DFT results

formula	symmetry	case	theory	remark	result
HfZrO4	Pc	C–La defect pair (C_O–La_Zr), ordered alloy, lowest-energy configuration for each charge state	HSE06 hybrid DFT	not checked against measurements	lowest principal value of the elastic dipole (positive if it expands the crystal) (charge +1, Fermi level at the valence band top) 11.3 eV; middle principal value of the elastic dipole (positive if it expands the crystal) (charge +1, Fermi level at the valence band top) 18.0 eV; highest principal value of the elastic dipole (positive if it expands the crystal) (charge +1, Fermi level at the valence band top) 36.3 eV
zinc-blende InP	-	C–Si defect pair (C_P–Si_In), charge 0, C3v symmetry, local vibrational mode: the 2nd highest of 6 found about its light atoms, 2-fold degenerate	HSE06 at r²SCAN's lattice	further local modes may be missing	harmonic wavenumber (64-site cell, one k-point) 494 cm-1
Zr-doped GaAs (F-43m, 6.9×10²⁰ cm⁻³, 3.12% of Ga sites substituted)	-	periodic charge-neutral doping, pristine r2SCAN lattice constants, SOC not included	r2SCAN meta-GGA	not checked against measurements	share of the conduction band edge on Zr 0.1 %; spin splitting of the conduction band edge (minority minus majority) 0.006 eV
interstitial nitrogen at the coincidence-lattice interface between Si-terminated CoSi2(111) and Si-terminated 3C-SiC(111)	-	area per solute 1.10 nm², supercell with 9:13 surface cells, rotation angle 13.9°, in-plane strains in SiC of 1.5% and 1.5%	r2SCAN meta-GGA	this method missed its lab check; an idealized interface, with no sites tried inside the SiC	Rice-Wang change in the work of separation per solute atom (negative if embrittling) (solute on the CoSi2 fracture surface) 0.56 eV; change in the work of separation per area (solute on the CoSi2 fracture surface) 0.08 J/m²
amorphous InZnO_x (In/Zn = 2/1)	-	O atom (bonded to 3 In; 3.04 Å from the defect) at an O vacancy (charge 0; the missing O was bonded to 3 In; nearest metals In at 1.7 Å, In at 2.1 Å, In at 3.4 Å, In at 3.6 Å and In at 3.8 Å)	HSE06 on r²SCAN geometries	such values missed their lab check; a learned potential made the glass; it may ionize in a larger cell	quadrupole coupling C_Q of ¹⁷O 5.80 MHz
rutile SnO2	P4_2/mnm	Ga–H defect pair (Ga_Sn–H_i), charge +1, spin 1/2, about C1 symmetry, nucleus: Sn with 6 O at 2.06 to 2.08 Å, 4.67 Å from the atom with the most spin	PBEsol on HSE06 geometries	-	net spin on the atom (in its Voronoi cell) -0.001 electrons
clean (110) surface of GaAs	-	surface Ga atom (bonded to 3 As, and to Cl of the adsorbate; 0.2 Å below the adsorbate-free surface's top heavy atom) beside reacted Cl2 (split into Cl (on As) and Cl (on Ga)), at a coverage of 0.74/nm²	r²SCAN ΔSCF on r²SCAN+rVV10 geometries	its lab check passed, but had no case like this; its calibration, in a metal, may not carry over; other products may be lower	core-level Ga 2p3/2 binding energy (from the vacuum level of the adsorbate-free surface, calibrated to one measured line) 1121.96 eV
CO adsorbed on fluorinated MgO(111) with 13.1 bridging F per nm²	-	1.09 intact molecules per nm²	r²SCAN+rVV10	-	net Bader charge on the adsorbate 0.00 e; vacuum level shift on adsorption 0.00 eV
clean Au(111)	-	ordered monolayer of the alcohol C8H18O (R-OH → RO* + ½ H2, R = octyl), molecules packed at 5.49 per nm², 2 to a cell	optB88-vdW on rev-vdW-DF2 geometries	this kind of calculation missed its lab check; such changes were mostly too negative; noisy by about 0.05 eV; without the herringbone reconstruction	change in work function on coating -0.70 eV
CHCHCHC* + O* → CCHCHC* + OH* step on the (100) surface of Rh	-	-	rev-vdW-DF2	this method missed its lab check	activation barrier from the separately adsorbed reactants 0.85 eV
Co(tmeda)Cl2 adsorbed on Si-terminated CoSi2(111) precovered with 5.4 CH3 per nm²	-	1.49 nm² cell, tmeda: tetramethylethylenediamine	optB88-vdW//rev-vdW-DF2	the same calculation in rev-vdW-DF2 missed its lab check on clean surfaces; the surface itself rearranges	adsorption energy (negative if bound) -2.27 eV
MgZnO2	Pmc21	interstitial Al, an ordered alloy, with the pure elements as reservoirs	HSE06 hybrid DFT	a lower state may be missing; not checked against measurements	formation energy with Fermi level in mid gap -1.71 eV; most stable charge with Fermi level in mid gap 3 e; formation energy with Fermi level at valence band top (charge +3) -7.51 eV; formation energy with Fermi level at valence band top (charge +1) -1.05 eV
(100)-oriented Si slab with a 2×1 reconstruction and every dimer atom singly terminated by F	-	one impact of a neutral 25 eV F atom, polar angle 0°, aim 0.1 Å from highest Si, trajectory clearing F at 1.5 Å above the top by 0.59 Å and Si at the top by 0.10 Å, T_slab = 0 K, depth origin at the host's highest atom, positive downward	r²SCAN molecular dynamics	one trajectory, not a mean	distance from the projectile to its nearest atom (at 24.9 fs) 1.88 Å; distance from the projectile to its nearest atom (at 30.9 fs) 1.54 Å; distance from the projectile to its nearest atom (at 85 fs) 1.75 Å; distance from the projectile to its nearest atom (at 160 fs) 1.70 Å; distance from the projectile to its nearest atom (at 329.3 fs) 1.69 Å; distance from the projectile to its nearest atom (at 445.1 fs) 1.57 Å
OsAl	Pm-3m	free-standing 3.03 nm thick (111) film, 35 atomic layers, both faces Al-terminated, 300 K, current along [10-1]	r2SCAN meta-GGA	not checked against measurements	ballistic conductance per width (Fermi level shifted by -0.2 eV) 36.4 G₀/nm; ballistic conductance per width (Fermi level shifted by -0.1 eV) 37.4 G₀/nm; ballistic conductance per width (Fermi level shifted by +0.1 eV) 31.8 G₀/nm; ballistic conductance per width (Fermi level shifted by +0.2 eV) 30.4 G₀/nm
HfSi2	Cmcm	C49-type, c < a < b, shear on the (100) plane in the [001] direction, all other stresses relaxed	r2SCAN meta-GGA	past the first instability in r2SCAN	volume change (at 14% shear strain) 2.7 %; volume change (at 17.5% shear strain) 3.9 %; volume change (at 21% shear strain) 5.3 %; volume change (at 24.5% shear strain) 6.8 %; volume change (at 28% shear strain) 8.4 %
a-In-Si-O (In:Si = 14:1) containing an H_i defect	-	number of atoms: 152, sample index: 5, Fermi level: CBM, reference: ½H2	HSE06 (relaxed in HSE06)	a learned potential made the glass; not checked against measurements	formation energy at the most stable site (charge +1) -1.63 eV; formation energy at the most stable site (charge -1, counting only the hydride at -1) 1.24 eV
clean Ta(110)	-	surface Ta atom (bonded to 10 Ta, and to B of the adsorbate; level with the adsorbate-free surface's top heavy atom) beside the adsorbed product of the step BCl3 → BCl2* + Cl*, at a coverage of 0.81/nm²	r²SCAN+rVV10	the product may have lower forms	shortest bond length Ta-Ta 2.80 Å; longest bond length Ta-Ta 3.28 Å; bond length Ta-B (to the adsorbate) 2.22 Å
Lu:ZrO2 in the antipolar Pbca phase, 6.25 cation% Lu, with compensating V_O on 1.56% of O sites	-	in-plane lattice fixed to the polar phase's (111) plane at -2% biaxial strain, most stable orientation of this phase, one Zr30Lu2O63 special quasirandom structure	DFT (PBEsol)	not checked against measurements	energy relative to the polar Pca21 film -9.3 meV per formula unit
amorphous InZnO_x (In/Zn = 1/1)	-	O atom (bonded to 1 In and 2 Zn at 1.89 to 2.06 Å), undefected host, quenched structure no. 5	r2SCAN meta-GGA	such values missed their lab check; a learned potential made the glass	quadrupole coupling C_Q of ¹⁷O -3.21 MHz; field-gradient asymmetry η 0.66
sapphire (Al2O3)	-	Cl–Y defect pair (Cl_O–Y_Al), charge 0, spin 1/2, about C1 symmetry, nucleus: Al with 6 O at 1.83 to 2.02 Å, 2.89 Å from the atom with the most spin	DD-PBE0 on HSE06 geometries	this charge is never the stable one; the isotropic part lacks core polarization	isotropic ²⁷Al hyperfine coupling a 14.4 MHz; axial ²⁷Al hyperfine coupling b (A∥ = a + 2b) 0.43 MHz
Y,Mo-codoped polar orthorhombic Hf0.5Zr0.5O2 (Pca2₁) with 12.5% Y and 6.25% Mo on the cation sites	-	unstressed, a single quasi-random Hf13Zr13Y4Mo2O64 supercell, uniform P reversal in which polar and spacer layers trade places	r²SCAN+rVV10	-	mean travel of the anions relative to the cations 0.508 Å; effective charge of an anion over its travel -1.96 e
clean InN(000-1)-(2×2) surface with In adatoms	-	reaction AlCl3(g) → AlCl2* + Cl* (dissociative adsorption; AlCl2 goes to the N rest atom and Cl to the In adatom) at an adatom and the nearest rest atom (bare In and bare N), 1.30 nm² surface cell	HSE06-D3(BJ)//r²SCAN+rVV10	r2SCAN+rVV10 missed its lab check on barriers; the saddle may be that of another motion	activation barrier (from the adsorbed state) 0.66 eV; transition-state energy (relative to the separated reactants) -4.19 eV; reverse barrier 0.82 eV
(101)-oriented alpha-cristobalite SiO2 with 4.9 Q3 Si-OH surface sites per nm²	-	band of the torsion of OH bonded to Hf (mixed with the antisymmetric Zr-Cl stretch of Cl bonded to Zr; one mode per cell) at the reacting site after the step Hf-O-H* + ZrCl4 → Hf-O-ZrCl3* + HCl (earlier: HfCl4 binds at O-H and loses Cl as HCl, then H2O replaces the grafted group's Cl with OH, releasing HCl (three times)), cell area 1.6 nm²	DFT (PBEsol)	such values missed their lab check in r2SCAN+rVV10; the product may have lower forms; less sure, as it couples to atoms that were held	harmonic wavenumber 337 cm-1
transition state of the gas-phase ligand exchange SiH2(CH3)(N(CH3)2) + Al(CH3)3 → SiH(CH3)2(N(CH3)2) + AlH(CH3)2	-	S = 0 pathway	ωB97X-D3(BJ)	-	magnitude of the imaginary frequency 180 cm-1; Si-Al distance (additional bond between the two reactants) 2.63 Å; Si-Al Mayer bond order (additional bond between the two reactants) 0.25; total Hirshfeld charge on the first reactant's atoms 0.03 e
N2O* → NO* + N* on Ir(111) at a MeCp precoverage of 1.9 nm⁻²	-	surface cell area 1.61 nm²	optB88-vdW//rev-vdW-DF2	the same calculation in rev-vdW-DF2 missed its lab check on clean surfaces' barriers; the barrier may be too high, as the path starts above the reactants' lowest state	activation barrier from the adsorbed reactant 0.65 eV; reverse activation barrier from the separately adsorbed products 1.60 eV; energy of the transition state relative to the gas-phase reactant -0.26 eV
amorphous InZnO_x (In/Zn = 1/5)	-	O atom (bonded to 1 In and 3 Zn; 4.00 Å from the defect) at interstitial H (charge -1; as a hydroxyl; nearest metals Zn at 2.3 Å, Zn at 2.5 Å, Zn at 2.5 Å, Zn at 2.5 Å and In at 2.8 Å)	r2SCAN meta-GGA	not checked against measurements; a learned potential made the glass; it may ionize in a larger cell; metals trap two of the electrons, and in HSE06 such forms are almost never as stable as charge +1; includes a lasting rearrangement of the glass; without the cell's charged background, about 0.2 eV higher per unit of positive charge; with the core hole its sign may differ	initial-state O 1s binding-energy shift (relative to its element's mean in the defect-free film) -0.43 eV; initial-state O 1s binding-energy shift (relative to the same atom without the defect) -0.12 eV
reaction Ru(acac)2(CO)2* → Ru(acac)2(CO)* + CO* on Ru/Si-terminated CsCl-type RuSi(110)	-	acac: acetylacetonate	harmonic transition-state theory on RPBE//rev-vdW-DF2	the reactant is unbound in this method, so this means little	log10 of the forward rate constant in s⁻¹ (200 °C) 11.6; log10 of the forward rate constant in s⁻¹ (300 °C) 12.0; log10 of the forward rate constant in s⁻¹ (400 °C) 12.3
bare Pd(111)	-	Cl atom (bonded to Mo, and to Pd of the surface; one of 2 alike) of intact adsorbed MoO2Cl2, coverage 0.95 per nm²	r²SCAN ΔSCF on r²SCAN+rVV10 geometries	not checked against measurements; at best metastable, as a reacted form is lower	core-level Cl 2p3/2 binding-energy shift (relative to Cl bonded to Mo in gaseous MoO2Cl2, after adding the adsorbate-free surface's work function) -3.09 eV; initial-state part of the Cl 2p3/2 shift (relative to Cl bonded to Mo in gaseous MoO2Cl2, after adding the adsorbate-free surface's work function) -0.13 eV; final-state (screening) part of the Cl 2p3/2 shift (relative to Cl bonded to Mo in gaseous MoO2Cl2, after adding the adsorbate-free surface's work function) -2.96 eV
*Ru(CH2CHCHCH2)(CO)3 → *Ru(CH2CHCHCH)(CO)3 + *H on CH2CHCHCH2*-precovered Ru(0001), 1.9 CH2CHCHCH2* nm⁻²	-	surface cell area 1.59 nm²	harmonic transition-state theory on rev-vdW-DF2	this method missed its lab check on clean surfaces' barriers; may be too fast, as any rise to the separated fragments isn't counted	log10 of the reaction probability per collision from the gas (300 °C, if the layer doesn't block it) 0.0
amorphous InZnO_x (In/Zn = 1/2)	-	In atom (bonded to 6 O; 3.36 Å from the defect) at interstitial H (charge +1; as a hydroxyl; nearest metals Zn at 2.5 Å, In at 2.6 Å, Zn at 2.6 Å, Zn at 2.6 Å and In at 3.0 Å)	LAK on r²SCAN geometries	such values missed their lab check, which had only other elements; a learned potential made the glass; includes a lasting rearrangement of the glass; the sign means little, as η is near 1	quadrupole coupling C_Q of ¹¹⁵In -111 MHz
monoclinic Ga2O3	-	Sr-for-Ga substitution (Sr_Ga), charge +1, spin 1, on the Ga site with 6 O at a mean 2.00 Å, about Cs symmetry, nucleus: Sr with 7 O at 2.25 to 2.87 Å, part of the defect, 2.39 Å from the atom with the most spin	HSE06 hybrid DFT	a lower, rearranged state exists; the isotropic part lacks core polarization	isotropic ⁸⁷Sr hyperfine coupling a -6.11 MHz; axial ⁸⁷Sr hyperfine coupling b (A∥ = a + 2b) -2.44 MHz
fourth transition state in the aqueous cleavage of the Si-N bond of SiF3-NHSiF3 (a cluster model of silicon nitride) by F⁻	-	3 further explicit waters, etchant at 1 mol/L, associative path; at this point: Si-N breaks	ωB97M-V/SMD//B3LYP-D4	-	Si-N Wiberg bond order (bond to the leaving group) 0.07; intrinsic atomic orbital charge on the central Si 2.03 e; intrinsic atomic orbital charge on the leaving N -1.06 e